DFT results

monoclinic ZrO2, substitutional lanthanum on the zirconium site (LaZr)
functional: HSE
acceptor level (0/-1) above E_v: 0.73 eV
acceptor level (0/-1) below E_c: 4.47 eV